formula; case; theory; remark; adsorption energy, negative when adsorption is favourable [eV]
HF adsorbed on amorphous SiO2 with 4.1 F per nm²; coverage 0.69 per nm², intact; r2SCAN+rVV10; "not checked against measurements; one small patch, and a learned potential made the glass; the surface is metastable, as it has a lower form"; -0.41